Calculated properties

formula, symmetry, theory, remark, bulk elastic modulus [GPa]
TiSn2S3Se3, P3m1, rVV10, -, 36
N2 Sc1 Y1, Cmmm, DFT (PBEsol), -, 187
Cd1 Sc2, P63/mmc, DFT (PBEsol), -, 70
Sr2CuO2I, R-3m, DFT (PBEsol), -, 50
LiGaSe2 (LGSe), P-4m2, PET-MAD-S 1.6+D3(BJ) (machine-learned potential), -, 42
Ge1 Si4 Sn1, P3m1, PET-OMat-S (machine-learned potential), -, 69
C1 Ga1 O1 Y1, R-3m, DFT (PBEsol), -, 157
Mg1 Sc2 Zr1, P4mm, DFT (PBEsol), -, 60
In2 Rh1, P4/mmm, DFT (PBEsol), -, 111
Co1 In2 Ni1, P4/mmm, PET-OMat-S (machine-learned potential), -, 115
Ag1 Ni2 Ru3, P3m1, PET-OMat-S (machine-learned potential), -, 201
Pd1 Si3 Sr1, I4mm, PET-OMAD-S (machine-learned potential), -, 90
Pt1 Te1 Y2, R-3m, SevenNet-0 (machine-learned potential), -, 68
Ag1 Au1 Rh1 Y1, Pmmm, MACE-MPA-0 (machine-learned potential), -, 115
Ti2NbC2, C2/c, DFT (PBEsol), -, 197
Si2GeGa, Cm, PET-OMAD-S (machine-learned potential), doubtful: it relaxed to a cell whose proportions differ from the given one's by over 8%, 50